GaO (P41212), electrons by HSE06 with spin–orbit coupling → Seebeck coefficient at 300 K and a carrier concentration of 1e+18 cm⁻³ -599 μV/K, Seebeck coefficient at 300 K and a carrier concentration of 1e+19 cm⁻³ -402 μV/K, Seebeck coefficient at 300 K and a carrier concentration of 1e+20 cm⁻³ -216 μV/K, Seebeck coefficient at 300 K and a carrier concentration of 1e+21 cm⁻³ -82 μV/K
antiperovskite Sr3SnO (Pm-3m), holes by r2SCAN with spin–orbit coupling (remark: The undoped crystal's own electrons and holes change the coefficient by 10 μV/K or more up to 10¹⁹ per cm³ at 300 K, up to 10¹⁹ at 600 K and up to 10²⁰ at 900 K, and the second set's often at heavier doping and lower temperature too. Those values hang on the gap, and on giving electrons and holes the same relaxation time. r2SCAN usually makes a gap too narrow. HSE06 gives these bands no gap) → Seebeck coefficient at 300 K and a carrier concentration of 1e+18 cm⁻³ 24 μV/K, Seebeck coefficient at 300 K and a carrier concentration of 1e+19 cm⁻³ 103 μV/K, Seebeck coefficient at 300 K and a carrier concentration of 1e+20 cm⁻³ 43 μV/K
ZrO2 (Pca2_1), holes by HSE06 with spin–orbit coupling → Seebeck coefficient at 300 K and a carrier concentration of 1e+18 cm⁻³ 612 μV/K, Seebeck coefficient at 300 K and a carrier concentration of 1e+19 cm⁻³ 415 μV/K, Seebeck coefficient at 300 K and a carrier concentration of 1e+20 cm⁻³ 229 μV/K, Seebeck coefficient at 300 K and a carrier concentration of 1e+21 cm⁻³ 106 μV/K
Na2Al(OH)4Cl (P4/nmm), holes by r2SCAN with spin–orbit coupling → Seebeck coefficient at 300 K and a carrier concentration of 1e+18 cm⁻³ 702 μV/K, Seebeck coefficient at 300 K and a carrier concentration of 1e+19 cm⁻³ 504 μV/K, Seebeck coefficient at 300 K and a carrier concentration of 1e+20 cm⁻³ 307 μV/K, Seebeck coefficient at 300 K and a carrier concentration of 1e+21 cm⁻³ 123 μV/K
double perovskite Cs2NaScF6, holes by r2SCAN with spin–orbit coupling (remark: The holes are so heavy that they may hop rather than move in bands, which the calculation assumes) → Seebeck coefficient at 300 K and a carrier concentration of 1e+18 cm⁻³ 831 μV/K, Seebeck coefficient at 300 K and a carrier concentration of 1e+19 cm⁻³ 633 μV/K, Seebeck coefficient at 300 K and a carrier concentration of 1e+20 cm⁻³ 435 μV/K, Seebeck coefficient at 300 K and a carrier concentration of 1e+21 cm⁻³ 242 μV/K
eta-Ta2N3, conduction electrons by r2SCAN with spin–orbit coupling (remark: The undoped crystal's own electrons and holes change the coefficient by 10 μV/K or more up to 10²¹ per cm³ at 300 K, up to 10²¹ at 600 K and up to 10²¹ at 900 K, and the second set's often at heavier doping and lower temperature too. Those values, of which some even have their sign reversed, hang on the overlap, and on giving electrons and holes the same relaxation time. r2SCAN can close a real gap. HSE06 gives these bands no gap) → Seebeck coefficient at 300 K and a carrier concentration of 1e+18 cm⁻³ 5 μV/K, Seebeck coefficient at 300 K and a carrier concentration of 1e+19 cm⁻³ 5 μV/K, Seebeck coefficient at 300 K and a carrier concentration of 1e+20 cm⁻³ 5 μV/K, Seebeck coefficient at 300 K and a carrier concentration of 1e+21 cm⁻³ 6 μV/K
Ca6TiO8 (Fm-3m), conduction electrons by r2SCAN with spin–orbit coupling → Seebeck coefficient at 300 K and a carrier concentration of 1e+18 cm⁻³ -679 μV/K, Seebeck coefficient at 300 K and a carrier concentration of 1e+19 cm⁻³ -481 μV/K, Seebeck coefficient at 300 K and a carrier concentration of 1e+20 cm⁻³ -288 μV/K, Seebeck coefficient at 300 K and a carrier concentration of 1e+21 cm⁻³ -122 μV/K
AgZn2InTe4 (I-42m), conduction electrons by HSE06 with spin–orbit coupling → Seebeck coefficient at 300 K and a carrier concentration of 1e+18 cm⁻³ -212 μV/K, Seebeck coefficient at 300 K and a carrier concentration of 1e+19 cm⁻³ -72 μV/K, Seebeck coefficient at 300 K and a carrier concentration of 1e+20 cm⁻³ -26 μV/K
alpha-Zn3V2O8, holes by HSE06 with spin–orbit coupling → Seebeck coefficient at 300 K and a carrier concentration of 1e+18 cm⁻³ 571 μV/K, Seebeck coefficient at 300 K and a carrier concentration of 1e+19 cm⁻³ 375 μV/K, Seebeck coefficient at 300 K and a carrier concentration of 1e+20 cm⁻³ 194 μV/K, Seebeck coefficient at 300 K and a carrier concentration of 1e+21 cm⁻³ 84 μV/K
YTa3O9 (P2_1/m), conduction electrons by r2SCAN with spin–orbit coupling → Seebeck coefficient at 300 K and a carrier concentration of 1e+18 cm⁻³ -568 μV/K, Seebeck coefficient at 300 K and a carrier concentration of 1e+19 cm⁻³ -372 μV/K, Seebeck coefficient at 300 K and a carrier concentration of 1e+20 cm⁻³ -198 μV/K, Seebeck coefficient at 300 K and a carrier concentration of 1e+21 cm⁻³ -66 μV/K
Mg6SnO8 (Fm-3m), conduction electrons by r2SCAN with spin–orbit coupling → Seebeck coefficient at 300 K and a carrier concentration of 1e+18 cm⁻³ -364 μV/K, Seebeck coefficient at 300 K and a carrier concentration of 1e+19 cm⁻³ -177 μV/K, Seebeck coefficient at 300 K and a carrier concentration of 1e+20 cm⁻³ -51 μV/K
As2S5 (C2/c), holes by r2SCAN with spin–orbit coupling → Seebeck coefficient at 300 K and a carrier concentration of 1e+18 cm⁻³ 620 μV/K, Seebeck coefficient at 300 K and a carrier concentration of 1e+19 cm⁻³ 421 μV/K, Seebeck coefficient at 300 K and a carrier concentration of 1e+20 cm⁻³ 226 μV/K, Seebeck coefficient at 300 K and a carrier concentration of 1e+21 cm⁻³ 72 μV/K
Rb2HgO2 (I4/mmm), conduction electrons by r2SCAN with spin–orbit coupling → Seebeck coefficient at 300 K and a carrier concentration of 1e+18 cm⁻³ -634 μV/K, Seebeck coefficient at 300 K and a carrier concentration of 1e+19 cm⁻³ -436 μV/K, Seebeck coefficient at 300 K and a carrier concentration of 1e+20 cm⁻³ -244 μV/K, Seebeck coefficient at 300 K and a carrier concentration of 1e+21 cm⁻³ -82 μV/K
LaScO2S (P4mm), holes by r2SCAN with spin–orbit coupling → Seebeck coefficient at 300 K and a carrier concentration of 1e+18 cm⁻³ 521 μV/K, Seebeck coefficient at 300 K and a carrier concentration of 1e+19 cm⁻³ 326 μV/K, Seebeck coefficient at 300 K and a carrier concentration of 1e+20 cm⁻³ 157 μV/K, Seebeck coefficient at 300 K and a carrier concentration of 1e+21 cm⁻³ 70 μV/K
Ba2MgB6O12 (R-3), holes by HSE06 with spin–orbit coupling → Seebeck coefficient at 300 K and a carrier concentration of 1e+18 cm⁻³ 729 μV/K, Seebeck coefficient at 300 K and a carrier concentration of 1e+19 cm⁻³ 530 μV/K, Seebeck coefficient at 300 K and a carrier concentration of 1e+20 cm⁻³ 331 μV/K, Seebeck coefficient at 300 K and a carrier concentration of 1e+21 cm⁻³ 129 μV/K
MgZnSe2 (Pmc21), holes by HSE06 with spin–orbit coupling → Seebeck coefficient at 300 K and a carrier concentration of 1e+18 cm⁻³ 546 μV/K, Seebeck coefficient at 300 K and a carrier concentration of 1e+19 cm⁻³ 350 μV/K, Seebeck coefficient at 300 K and a carrier concentration of 1e+20 cm⁻³ 167 μV/K, Seebeck coefficient at 300 K and a carrier concentration of 1e+21 cm⁻³ 48 μV/K
Ag2SnSiS4 (Pmn2_1), conduction electrons by r2SCAN with spin–orbit coupling → Seebeck coefficient at 300 K and a carrier concentration of 1e+18 cm⁻³ -543 μV/K, Seebeck coefficient at 300 K and a carrier concentration of 1e+19 cm⁻³ -347 μV/K, Seebeck coefficient at 300 K and a carrier concentration of 1e+20 cm⁻³ -165 μV/K, Seebeck coefficient at 300 K and a carrier concentration of 1e+21 cm⁻³ -46 μV/K
Al2Se2S (Imm2), holes by r2SCAN with spin–orbit coupling → Seebeck coefficient at 300 K and a carrier concentration of 1e+18 cm⁻³ 589 μV/K, Seebeck coefficient at 300 K and a carrier concentration of 1e+19 cm⁻³ 392 μV/K, Seebeck coefficient at 300 K and a carrier concentration of 1e+20 cm⁻³ 204 μV/K, Seebeck coefficient at 300 K and a carrier concentration of 1e+21 cm⁻³ 62 μV/K
RuBr3 (Pmmn), holes by HSE06 with spin–orbit coupling → Seebeck coefficient at 300 K and a carrier concentration of 1e+18 cm⁻³ 749 μV/K, Seebeck coefficient at 300 K and a carrier concentration of 1e+19 cm⁻³ 551 μV/K, Seebeck coefficient at 300 K and a carrier concentration of 1e+20 cm⁻³ 353 μV/K, Seebeck coefficient at 300 K and a carrier concentration of 1e+21 cm⁻³ 162 μV/K
stannite Cu2CdSnS4, conduction electrons by HSE06 with spin–orbit coupling → Seebeck coefficient at 300 K and a carrier concentration of 1e+18 cm⁻³ -257 μV/K, Seebeck coefficient at 300 K and a carrier concentration of 1e+19 cm⁻³ -97 μV/K, Seebeck coefficient at 300 K and a carrier concentration of 1e+20 cm⁻³ -28 μV/K
Zn3SeS2 (Cc), holes by HSE06 with spin–orbit coupling → Seebeck coefficient at 300 K and a carrier concentration of 1e+18 cm⁻³ 516 μV/K, Seebeck coefficient at 300 K and a carrier concentration of 1e+19 cm⁻³ 324 μV/K, Seebeck coefficient at 300 K and a carrier concentration of 1e+20 cm⁻³ 161 μV/K, Seebeck coefficient at 300 K and a carrier concentration of 1e+21 cm⁻³ 61 μV/K
Cu2WTe4 (I-42m), holes by HSE06 with spin–orbit coupling → Seebeck coefficient at 300 K and a carrier concentration of 1e+18 cm⁻³ 460 μV/K, Seebeck coefficient at 300 K and a carrier concentration of 1e+19 cm⁻³ 267 μV/K, Seebeck coefficient at 300 K and a carrier concentration of 1e+20 cm⁻³ 115 μV/K, Seebeck coefficient at 300 K and a carrier concentration of 1e+21 cm⁻³ 35 μV/K
LuMoO4Cl (P-1), holes by HSE06 with spin–orbit coupling → Seebeck coefficient at 300 K and a carrier concentration of 1e+18 cm⁻³ 716 μV/K, Seebeck coefficient at 300 K and a carrier concentration of 1e+19 cm⁻³ 517 μV/K, Seebeck coefficient at 300 K and a carrier concentration of 1e+20 cm⁻³ 319 μV/K, Seebeck coefficient at 300 K and a carrier concentration of 1e+21 cm⁻³ 114 μV/K
BaAl4Sb2O12 (I4/m), conduction electrons by r2SCAN with spin–orbit coupling → Seebeck coefficient at 300 K and a carrier concentration of 1e+18 cm⁻³ -394 μV/K, Seebeck coefficient at 300 K and a carrier concentration of 1e+19 cm⁻³ -204 μV/K, Seebeck coefficient at 300 K and a carrier concentration of 1e+20 cm⁻³ -64 μV/K
Li2BaMg2Ge2 (R-3m), conduction electrons by r2SCAN with spin–orbit coupling (remark: The undoped crystal's own electrons and holes change the coefficient by 10 μV/K or more up to 10²⁰ per cm³ at 300 K, up to 10²⁰ at 600 K and up to 10²⁰ at 900 K, and the second set's often at heavier doping and lower temperature too. Those values hang on the overlap, and on giving electrons and holes the same relaxation time. r2SCAN can close a real gap. HSE06 gives these bands no gap) → Seebeck coefficient at 300 K and a carrier concentration of 1e+18 cm⁻³ -34 μV/K, Seebeck coefficient at 300 K and a carrier concentration of 1e+19 cm⁻³ -38 μV/K, Seebeck coefficient at 300 K and a carrier concentration of 1e+20 cm⁻³ -60 μV/K, Seebeck coefficient at 300 K and a carrier concentration of 1e+21 cm⁻³ -28 μV/K
CaHfO3 (R-3), holes by HSE06 with spin–orbit coupling → Seebeck coefficient at 300 K and a carrier concentration of 1e+18 cm⁻³ 789 μV/K, Seebeck coefficient at 300 K and a carrier concentration of 1e+19 cm⁻³ 591 μV/K, Seebeck coefficient at 300 K and a carrier concentration of 1e+20 cm⁻³ 393 μV/K, Seebeck coefficient at 300 K and a carrier concentration of 1e+21 cm⁻³ 202 μV/K
Pb2O(SO4) (C2/m), conduction electrons by r2SCAN with spin–orbit coupling → Seebeck coefficient at 300 K and a carrier concentration of 1e+18 cm⁻³ -462 μV/K, Seebeck coefficient at 300 K and a carrier concentration of 1e+19 cm⁻³ -267 μV/K, Seebeck coefficient at 300 K and a carrier concentration of 1e+20 cm⁻³ -102 μV/K, Seebeck coefficient at 300 K and a carrier concentration of 1e+21 cm⁻³ -23 μV/K
LiCa3SbO6 (R-3c), conduction electrons by HSE06 with spin–orbit coupling → Seebeck coefficient at 300 K and a carrier concentration of 1e+18 cm⁻³ -387 μV/K, Seebeck coefficient at 300 K and a carrier concentration of 1e+19 cm⁻³ -198 μV/K, Seebeck coefficient at 300 K and a carrier concentration of 1e+20 cm⁻³ -61 μV/K
BaSn2O3 (C2/c), electrons by r2SCAN with spin–orbit coupling → Seebeck coefficient at 300 K and a carrier concentration of 1e+18 cm⁻³ -581 μV/K, Seebeck coefficient at 300 K and a carrier concentration of 1e+19 cm⁻³ -383 μV/K, Seebeck coefficient at 300 K and a carrier concentration of 1e+20 cm⁻³ -186 μV/K, Seebeck coefficient at 300 K and a carrier concentration of 1e+21 cm⁻³ -32 μV/K
Ba2La2ZnW2O12 (R-3), holes by r2SCAN with spin–orbit coupling (remark: The holes are so heavy that they may hop rather than move in bands, which the calculation assumes) → Seebeck coefficient at 300 K and a carrier concentration of 1e+18 cm⁻³ 768 μV/K, Seebeck coefficient at 300 K and a carrier concentration of 1e+19 cm⁻³ 570 μV/K, Seebeck coefficient at 300 K and a carrier concentration of 1e+20 cm⁻³ 372 μV/K, Seebeck coefficient at 300 K and a carrier concentration of 1e+21 cm⁻³ 179 μV/K
MoTe4Br (P-1), electrons by r2SCAN with spin–orbit coupling (remark: The undoped crystal's own electrons and holes change the coefficient by 10 μV/K or more up to 10¹⁸ per cm³ at 900 K, and the second set's often at heavier doping and lower temperature too. Those values hang on the gap, and on giving electrons and holes the same relaxation time. r2SCAN usually makes a gap too narrow. HSE06 gives these bands a gap of 1.29 eV) → Seebeck coefficient at 300 K and a carrier concentration of 1e+18 cm⁻³ -523 μV/K, Seebeck coefficient at 300 K and a carrier concentration of 1e+19 cm⁻³ -330 μV/K, Seebeck coefficient at 300 K and a carrier concentration of 1e+20 cm⁻³ -163 μV/K, Seebeck coefficient at 300 K and a carrier concentration of 1e+21 cm⁻³ -47 μV/K
NdAgPb (P6_3mc), holes by r2SCAN with spin–orbit coupling (remark: The undoped crystal's own electrons and holes change the coefficient by 10 μV/K or more up to 10²⁰ per cm³ at 300 K, up to 10²⁰ at 600 K and up to 10²⁰ at 900 K, and the second set's often at heavier doping and lower temperature too. Those values, of which some even have their sign reversed, hang on the overlap, and on giving electrons and holes the same relaxation time. r2SCAN can close a real gap. In the DFT code and without spin-orbit coupling, HSE06 gives these bands no gap) → Seebeck coefficient at 300 K and a carrier concentration of 1e+18 cm⁻³ -21 μV/K, Seebeck coefficient at 300 K and a carrier concentration of 1e+19 cm⁻³ -21 μV/K, Seebeck coefficient at 300 K and a carrier concentration of 1e+20 cm⁻³ -19 μV/K, Seebeck coefficient at 300 K and a carrier concentration of 1e+21 cm⁻³ 13 μV/K